[PET-OMAD-S+D3(BJ) (machine-learned potential)] AlBAs2 [P-4m2], (001)-plane biaxial strain: -0.5%: average volume per atom = 17 Å3/atom
[SCAN+rVV10] LaCuZnGe2 [I-4m2] (remark: doubtful: it includes the strain energy of another functional's geometry): formation energy from the elements = -0.6 eV/atom